First-principles data

Within DFT-LDA, a bilayer of BiTeI (Te-Bi-I from the bottom) midway between AbC AbC and AbC BcA stacking (sites lettered from the bottom, anions in capitals) (remark: not checked against measurements) is found to have an E_rel (reference: AbC AbC stacking) of 33.10 meV per unit cell, a vdW gap d_vdW (atomic plane to atomic plane) of 3.195 angstrom and an electrostatic potential difference (vacuum above minus vacuum below) of -633.3 mV. Within r2SCAN-D4//ωB97X-D3(BJ), the gas-phase protolysis YCp3 + CH3OH → Y(CH3O)Cp2 + CpH (remark: the same calculation in ωB97M-V missed its lab check on transition metals' reaction enthalpies) is found to have a ΔH of reaction at 298 K of 8.7 kJ/mol. Within r2SCAN meta-GGA, an O atom (neighbours Ga at 1.95 Å (which has 3 O), Zn at 1.96 Å (4 O), Ga at 1.96 Å (5 O), Zn at 2.07 Å (4 O); 3.03 Å from the defect) at an O vacancy with one H 2.8 Å away (charge -1; as H on metal; the missing O was bonded to 1 Ga and 2 Zn; the metals nearest to the vacant site are Zn at 1.5 Å, Ga at 1.6 Å, Zn at 1.9 Å, Zn at 3.2 Å and Zn at 3.5 Å) in amorphous ternary oxide containing gallium and zinc in a mole ratio of 1 to 5 (remark: not checked against measurements; a learned potential made the glass; metals trap two of the electrons, and in HSE06 such forms are almost never as stable as charge +1; without the cell's charged background, about 0.2 eV higher per unit of positive charge; with the core hole its sign may differ) is found to have an initial-state ΔBE(O 1s) vs. the O mean in the defect-free film of 0.43 eV and a defect-induced initial-state shift in the O 1s binding energy of the same atom of -0.48 eV. Within r2SCAN meta-GGA, F-43m 3C-SiC with Mg impurities filling 6.25% of the Si sites (N_Mg = 3.0×10²¹ cm⁻³) (periodic array of neutral dopants, at the undoped r2SCAN lattice, no spin-orbit coupling) (remark: not checked against measurements; its carriers are neither clearly free nor bound; the valence band edge is ill-defined) is found to have a calculated centre of gravity of the lowest minority-spin impurity band in the gap above the valence-band edge of 0.08 eV, a calculated bottom of the lowest minority-spin impurity band in the gap, above the valence band edge of -0.11 eV, a calculated E_top − E_VBM of the lowest minority-spin in-gap impurity band of 0.70 eV, a fractional occupancy of the lowest in-gap impurity band in the minority spin channel of 91 %, a Mg character of the lowest minority spin in-gap impurity band of 6 % and a share of the lowest minority-spin intragap impurity band carried by the host atoms adjacent to the Mg dopant of 51 %. Within r2SCAN ΔSCF on r2SCAN+rVV10 geometries, an N atom (in a molecule with no bond to the surface; bonded to H and 2 C) of intact adsorbed imidazole on (101) face of alpha-cristobalite SiO2 with 2.4 O-bound trimethylsilyl groups and 2.4 OH groups per square nanometre (coverage 0.61 per nm²) (remark: not checked against measurements; one of several forms of this termination) is found to have a core-level N 1s binding-energy shift (relative to N bonded to H and 2 C in gaseous imidazole) of -0.74 eV, an initial-state part of the N 1s shift (relative to N bonded to H and 2 C in gaseous imidazole) of 0.26 eV and a final-state (screening) part of the N 1s shift (relative to N bonded to H and 2 C in gaseous imidazole) of -1.00 eV. a rutile TiO2 supercell (16 formula units) with 1 P substituting for Ti and 1 N for O (lowest arrangement found, stress-free, space group Cm, the ideal rutile cell's axes a ≤ b, single domain at 0 K and fixed strain) was studied in DFT-LDA (remark: the same calculation in r2SCAN+rVV10 missed its lab check; the rutile cell is partly reconstructed; the rutile cell can't hold a distortion that may lower it; the cell is polar, so this may be a frozen ferroelectric's response; undoped rutile TiO2 comes out much too soft), where its orientationally averaged static dielectric constant equals 89.7, its static relative permittivity along the a axis equals 62.8, its total (electronic + ionic) dielectric constant along b equals 69.1 and its c-axis static dielectric constant equals 137. a P-site vacancy with F added, near the interface of pseudomorphic In0.5Ga0.5As on InP(001) (2.3 Å into the InP from interface 1) was studied in HSE06 hybrid DFT (remark: one site in one model), where its net spin moment, q = 0 equals 0.00 Bohr magnetons, its shortest bond distance from the F atom, to a neighbouring In, charge state 0 equals 2.206 angstrom and its Q(F) from IAO analysis, charge state 0 equals -0.56 e. an added Ag atom in a-Si4O5N2 (charge -1, Fermi level at mid-gap, mean over cells' lowest sites) was studied in HSE06 on r2SCAN geometries (remark: not checked against measurements; a learned potential made the glass), where its solution energy relative to an isolated Ag atom equals 0.02 eV. The recoil ejection of O from the surface of fluorinated α-Al2O3(1-102) (terminal F 8.2 nm⁻², bridging F 8.2 nm⁻²) (kick along the outward normal to the O atom, which has 4 O-Al bonds to the surface and lies 2.41 Å below the highest atom, 1.22 nm² cell at 0 K) was studied in RPBE on r2SCAN geometries (remark: not checked against measurements), where its unrelaxed binding energy of O (cost of removal as a neutral atom, all atoms fixed) equals 9.41 eV. The (Al_Si + Si_Hf) complex in hafnon (HfSiO4) (charge -2, spin 1/2, about C1 symmetry, nucleus: Al with 4 O at 1.72 to 1.75 Å, part of the defect, 3.34 Å from the atom with the most spin) was studied in r2SCAN on HSE06 geometries, where its quadrupole coupling constant CQ(²⁷Al) equals -8.84 MHz and its ∫(ρ↑ − ρ↓) dV over the atom's Voronoi cell equals 0.001 electrons. Cl occupying the oxygen site in a-In2O3 (at an O site originally bonded to In at 2.09 Å, In at 2.14 Å, In at 2.21 Å, In at 2.27 Å) was studied in HSE06 hybrid DFT (remark: a learned potential made the glass; not checked against measurements; one site in one model; a lower form of another sort isn't counted), where its Fermi level, counted upwards from the conduction band minimum, at which the ion takes two electrons and parts into a neutral O vacancy and a distant ion (charge +1) equals 0.64 eV. Within r2SCAN+rVV10, Al-doped polar orthorhombic Hf0.25Zr0.75O2 (Pca2₁) with Al on 6.25% of cation sites and charge-compensating vacancies on 1.56% of O sites (stress-free, one quasi-random Zr23Hf7Al2O63 cell) is found to have a crystal volume per cation-sublattice site of 33.42 Å³ and an average polar anion displacement relative to the fluorite structure of 0.227 angstrom. The ligand transfer F* + Al(C2H5)3 → C2H5* + AlF(C2H5)2, which hands C2H5 to a top La atom (originally bonded to 9 F) on (0001) surface of LaF3 (1.33 nm² cell) was studied in rev-vdW-DF2//r2SCAN+rVV10 (remark: not checked against measurements), where its reactant adsorption energy before reaction (negative means binding) equals -1.35 eV, its ΔEr from isolated reactants to desorbed products equals 0.86 eV, its reaction energy before product desorption, relative to the separated reactants equals -0.19 eV and its energy of the desorbed gaseous product relative to its adsorbed state equals 1.05 eV. the reaction Hf(cyclo[CCHCHCHCH])(N(CH3)2)3* → Hf(N(CH3)2)3* + cyclo[CCHCHCHCH]* on Hf/N-terminated HfN(100) was studied in harmonic transition-state theory on RPBE//rev-vdW-DF2 (remark: an adsorbate's ring lies on the surface, and has nearly left its metal; no saddle was found on the path), where its log10 kf(200 °C) in s⁻¹ equals 5.1, its log10 kf(300 °C) in s⁻¹ equals 6.6 and its log10 kf(400 °C) in s⁻¹ equals 7.7. Within r2SCAN meta-GGA, the (O_P + Si_Ga) complex in GaP (charge 0, Cs symmetry, local vibrational mode: the 5th highest of 6, in a phonon gap) (remark: its lab check passed, but had no case like this) is found to have a harmonic wavenumber of 273 cm^-1, a harmonic vibrational frequency with ¹⁸O substituted for ¹⁶O at the defect O atom of 270 cm^-1 and an ω_harm (defect ²⁸Si → ³⁰Si) of 271 cm^-1. A free-standing 1.36 nm diameter [010] nanowire of TiSi [Pnma] (36 atoms per repeat, as Ti18Si18) was studied in r2SCAN meta-GGA (remark: magnetic here, unlike the bulk, perhaps spuriously; functionals differ widely on its moments; another spin state competes), where its maximum magnetic moment per atomic site equals 1.26 Bohr magnetons, its lowest signed atom-resolved magnetic moment (positive along the largest moment) equals -0.08 Bohr magnetons and its sum of local magnetic moments per 36-atom cell equals 4.58 Bohr magnetons. A free-standing [100] NW (diameter 0.47 nm) of orthorhombic Ni2Si [Pnma] (8 atoms per repeat, as Ni5Si3) was studied in PBEsol on rescaled r2SCAN geometries (remark: functionals differ widely on its moments), where its N(EF) equals 0.875 states/(eV atom). Within PBE0-D3(BJ)/SMD//B3LYP-D4, the aqueous cleavage of the Si-N bond of Si(CH3)2(NH2)-NHSiH3 (a cluster model of SiCN) by H2F3⁻ (3 further explicit waters, etchant at 1 mol/L, associative path) (remark: this method missed its lab check; the change with temperature is unreliable; probably overstates the barrier, as another protonated group would leave first; ωB97M-V's Si-N barriers are far below those from measured etch rates) is found to have a log10 of the Eyring rate constant per bond (s⁻¹) at 80 °C and 1 M etchant of 5.5. Within r2SCAN meta-GGA, O-site vacancy in 2:1 Sn:Zn amorphous oxide (cation atomic ratio) (mean over sites, Fermi level at the conduction band minimum, against ½O2) (remark: a learned potential made the glass; not checked against measurements) is found to have a defect formation energy E^f[X^q] for q = +2 of 2.28 eV. Within r2SCAN meta-GGA, an O atom (bonded to 2 In and 2 Zn; 3.47 Å from the defect) at an O vacancy holding one H (charge +1; as H on metal; the missing O was bonded to 2 In and 1 Ga; nearest metals Ga at 1.8 Å, In at 2.5 Å, In at 2.5 Å, Zn at 3.2 Å and In at 3.6 Å) in amorphous In-Ga-Zn-O (In:Ga:Zn = 5:1:6) (remark: not checked against measurements; a learned potential made the glass; without the cell's charged background, about 0.2 eV higher per unit of positive charge; with the core hole its sign may differ) is found to have an initial-state ΔBE(O 1s) vs. the O mean in the defect-free film of 0.35 eV and a defect-induced initial-state shift in the O 1s binding energy of the same atom of 0.00 eV. the surface reaction NH3(ad) → NH2(ad) + H(ad) on ethylbenzene-modified Ru(10-15) (1.8 molecules nm⁻²) (1.69 nm² cell, PhEt: ethylbenzene) was studied in optB88-vdW//rev-vdW-DF2 (remark: the same calculation in rev-vdW-DF2 missed its lab check on clean surfaces' barriers), where its forward barrier Ea,fwd, referenced to the adsorbed reactant equals 1.07 eV and its reverse reaction barrier with respect to separately adsorbed products equals 1.82 eV. Mo(CH2CHCH2)4* dissociation into Mo(CH2CHCH2)3* and CH2CHCH2* on O-precovered Mo(110) (11.4 O/nm²) (1.75 nm² cell) was studied in RPBE//rev-vdW-DF2 (remark: the layer has a lower arrangement that the search missed; the reactant is unbound in this method, so this means little), where its forward barrier Ea,fwd, referenced to the adsorbed reactant equals 2.99 eV. Within HISS, Al on Si's site with added H near the interface of nitrided SiO2 on the polar faces of 4H-SiC (0.5 Å into the 4H-SiC from interface 1, the Si face, (0001), of 4H-SiC against nitrided SiO2) (remark: one site in one model; a metastable level in HSE06; the same calculation in HSE06 missed its lab check) is found to have an ε(-1/-2) − E_VBM, 4H-SiC of 2.31 eV. rock-salt Zn0.67Mg0.33O with 8.33% La substitution and 4.17% compensating cation vacancies (both per cation site) (stress-free, one quasi-random Zn26Mg16La4O48 cell) was studied in r2SCAN+rVV10, where its effective coordination number of O equals 5.1 and its mean bond length of oxygen atoms equals 2.118 angstrom.